YSc2InN4 (space group P4/mmm), +1% biaxial strain in the (001) plane
functional: DFT (r2SCAN)
lattice strain Δd/d0 of the (001) planes: -0.634 %

InGaAl2N4 (space group I-4), +1.5% biaxial strain in the (001) plane
functional: DFT (r2SCAN)
lattice strain Δd/d0 of the (001) planes: -1.771 %

CoPd₃ (space group P4/mmm), (001) biaxial strain, ε = -1%
functional: DFT-PBEsol
lattice strain Δd/d0 of the (001) planes: 1.309 %

BeTe₄Zn₃ (space group I-42m), (001) biaxial strain, ε = -1%
functional: DFT (r2SCAN)
lattice strain Δd/d0 of the (001) planes: 1.002 %

B₂F₁₀Li₃Na (space group C2/m), (001) biaxial strain, ε = +0.5%
functional: hybrid DFT (HSE06)
lattice strain Δd/d0 of the (001) planes: -0.370 %

BaZrO3 (space group I4/mcm), +3% biaxial strain in the (001) plane
functional: DFT-PBEsol
lattice strain Δd/d0 of the (001) planes: -1.510 %

Cu₂Sc₃Zr (space group P4/mmm), (001) biaxial strain, ε = -2.4%
functional: DFT (r2SCAN)
lattice strain Δd/d0 of the (001) planes: 2.306 %

chalcopyrite-type P₂SiZn, (001) biaxial strain, ε = +1.5%
functional: DFT (r2SCAN)
lattice strain Δd/d0 of the (001) planes: -1.379 %

AlCaMgZn₂ (space group I-4m2), (001) biaxial strain, ε = +0.75%
functional: DFT (r2SCAN)
lattice strain Δd/d0 of the (001) planes: -0.796 %

ordered In₀.₅Al₀.₅Sb (space group P-4m2), (001) biaxial strain, ε = +1.6%
functional: hybrid DFT (HSE06)
lattice strain Δd/d0 of the (001) planes: -1.597 %

TiCo2Pt (space group P4/mmm), -0.75% biaxial strain in the (001) plane
functional: DFT (r2SCAN)
remark: doubtful
lattice strain Δd/d0 of the (001) planes: 0.798 %

CaO₄W (space group I4₁/a), (001) biaxial strain, ε = +0.75%
functional: DFT (r2SCAN)
lattice strain Δd/d0 of the (001) planes: -0.523 %

PdTiZr (space group P4/nmm), (001) biaxial strain, ε = +1.6%
functional: DFT (r2SCAN)
lattice strain Δd/d0 of the (001) planes: -2.298 %

ordered Sn₀.₅Ge₀.₅O (space group P4mm), (001) biaxial strain, ε = -1.5%
functional: rVV10
lattice strain Δd/d0 of the (001) planes: 1.149 %

Br₅Cs₄Tl (space group I4), (001) biaxial strain, ε = +1%
functional: DFT (r2SCAN)
lattice strain Δd/d0 of the (001) planes: -0.274 %

YNiHgGe2 (space group I-4m2), +2.25% biaxial strain in the (001) plane
functional: DFT (r2SCAN)
lattice strain Δd/d0 of the (001) planes: -2.302 %

BiIn (space group P4/nmm), (001) biaxial strain, ε = +1.6%
functional: DFT-PBEsol
lattice strain Δd/d0 of the (001) planes: -2.353 %

Pt3RhCu2Al6 (space group I4mm), -2% biaxial strain in the (001) plane
functional: DFT (r2SCAN)
lattice strain Δd/d0 of the (001) planes: 3.181 %

AlAsGa₂P₂ (space group I-4m2), (001) biaxial strain, ε = -0.75%
functional: DFT (r2SCAN)
lattice strain Δd/d0 of the (001) planes: 0.672 %

ZrIn3 (space group I4/mmm), +2.4% biaxial strain in the (001) plane
functional: DFT (r2SCAN)
lattice strain Δd/d0 of the (001) planes: -1.498 %

SnGeSi6 (space group P-42m), +2.4% biaxial strain in the (001) plane
functional: DFT (r2SCAN)
lattice strain Δd/d0 of the (001) planes: -1.835 %

GaTi₃Zn₂ (space group P4/mmm), (001) biaxial strain, ε = +0.75%
functional: DFT (r2SCAN)
lattice strain Δd/d0 of the (001) planes: -1.002 %

As₄CuZr₂ (space group P-4m2), (001) biaxial strain, ε = -1.5%
functional: DFT (r2SCAN)
lattice strain Δd/d0 of the (001) planes: 1.956 %

Al₂InN₄Sc (space group P-4m2), (001) biaxial strain, ε = +1.6%
functional: DFT (r2SCAN)
lattice strain Δd/d0 of the (001) planes: -2.090 %